First-principles data

Task: estimate the HSE result for a (010) slab of PtPdTeSe3 [Pc, no. 7] (film thickness 12.0 Å).
Answer: density of electronic states g(E) within roughly 0.2 eV on either side of the Fermi level 0.169 states/eV per atom

Q: What does vdW-DF2 give for a (110) slab of Mg4Sn3 [Immm, no. 71] (film thickness 7.9 Å) (remark: doubtful)?
A: The density of electronic states g(E) within roughly 0.2 eV on either side of the Fermi level is 0.540 states/eV per atom.

Q: What does optB88-vdW give for the (001) surface of Ca2RhN2 [I4/mmm] (12.2 Å film)?
A: The density of electronic states g(E) within roughly 0.2 eV on either side of the Fermi level is 0.790 states/eV per atom.

Task: estimate the GGA-PBEsol result for a (10-10) film of Sc3RhCu2 (about 8 Å thick ({211} on the underlying cubic axes), with Ni for the outermost Cu).
Answer: density of electronic states g(E) within roughly 0.2 eV on either side of the Fermi level 0.847 states/eV per atom

Q: What does HSE give for a (111) slab of YbPb3 [Pm-3m, no. 221] (film thickness 11.1 Å) (remark: doubtful)?
A: The density of electronic states g(E) within roughly 0.2 eV on either side of the Fermi level is 0.341 states/eV per atom.

Task: estimate the GGA-PBEsol result for a (11-20) slab of CaPtP [P-6m2, no. 187] (film thickness 16.1 Å).
Answer: density of electronic states g(E) within roughly 0.2 eV on either side of the Fermi level 0.525 states/eV per atom

Task: estimate the LDA+SOC result for 1T-PtSe2 [P-3m1].
Answer: density of electronic states g(E) within roughly 0.2 eV on either side of the Fermi level 0.290 states/eV per atom and mean carrier speed at the Fermi energy 4.342 10⁵ m/s

Task: estimate the r2SCAN+SOC result for a (100) slab of In4SbTe3 [I4/mmm, no. 139] (film thickness 15.3 Å) (remark: doubtful).
Answer: density of electronic states g(E) within roughly 0.2 eV on either side of the Fermi level 0.374 states/eV per atom